Calculated properties

[r²SCAN] Be2Sn2AsP3 (C2) (remark: signs depend on the cell's orientation): electro-optic tensor element r61 = 0.90 pm/V, electro-optic tensor element r43 = -0.85 pm/V, electro-optic tensor element r41 = -0.81 pm/V, electro-optic tensor element r32 = -0.72 pm/V, electro-optic tensor element r12 = 0.69 pm/V, electro-optic tensor element r52 = -0.45 pm/V
[r²SCAN] triclinic Mg2B2O5: frequency of the strongest IR mode = 1418 cm^-1, maximum IR mode intensity = 1681 km/mol, sum of infrared (IR) band intensities = 6832 km/mol, highest polar longitudinal optical phonon frequency = 1571 cm^-1
[HSE06 with spin–orbit coupling] lanthanum molybdenum nitride LaMoN3 (C2/c, #15), p-type conduction: Seebeck coefficient S at room temperature and doping concentration 1e+18 cm⁻³ = 708 μV/K, Seebeck coefficient S at room temperature and doping concentration 1e+19 cm⁻³ = 510 μV/K, Seebeck coefficient S at room temperature and doping concentration 1e+20 cm⁻³ = 313 μV/K, Seebeck coefficient S at room temperature and doping concentration 1e+21 cm⁻³ = 128 μV/K
[HSE06 with spin–orbit coupling] LiNbO3-type ZnTiO3 (R3c, #161), p-type conduction: Seebeck coefficient S at T = 600 K and doping concentration 1e+18 cm⁻³ = 777 μV/K, Seebeck coefficient S at T = 600 K and doping concentration 1e+19 cm⁻³ = 579 μV/K, Seebeck coefficient S at T = 600 K and doping concentration 1e+21 cm⁻³ = 202 μV/K
[r²SCAN] AgBS2 (R3c, #161): elastic stiffness C11 = 66.8 GPa, elastic stiffness C12 = 36.3 GPa, elastic stiffness C13 = 26.6 GPa, elastic stiffness C33 = 27.1 GPa, elastic stiffness C44 = 5.2 GPa, elastic stiffness C14 = 2.5 GPa
[r²SCAN] intermetallic TiCr5Ga2 (P-4m2, #115), T/K = 300 (remark: metallic, and in good metals electrons carry most of the heat; the lattice part leaves out scattering by electrons, so may be too high): intragranular κ_lat along the a axis (grain size 100 nm) = 9.9 W/m·K, b-axis κph within one 100 nm crystallite = 9.9 W/m·K, intragranular κ_lat along the c axis (grain size 100 nm) = 8.9 W/m·K
[r²SCAN and r²SCAN+rVV10] SbPS (P1, #1) (remark: signs depend on the cell's orientation): optical-phonon contribution to the Pockels tensor element r21 = 3.65 pm/V, optical-phonon contribution to the Pockels tensor element r33 = 2.22 pm/V, optical-phonon contribution to the Pockels tensor element r22 = -4.02 pm/V, optical-phonon contribution to the Pockels tensor element r11 = -2.18 pm/V, optical-phonon contribution to the Pockels tensor element r62 = 1.37 pm/V, optical-phonon contribution to the Pockels tensor element r41 = 1.47 pm/V
[HSE06 with spin–orbit coupling] calcite-type NaNO3, conduction-band electrons: Seebeck coefficient S at T = 600 K and doping concentration 1e+18 cm⁻³ = -705 μV/K, Seebeck coefficient S at T = 600 K and doping concentration 1e+19 cm⁻³ = -507 μV/K, Seebeck coefficient S at T = 600 K and doping concentration 1e+20 cm⁻³ = -310 μV/K, Seebeck coefficient S at T = 600 K and doping concentration 1e+21 cm⁻³ = -128 μV/K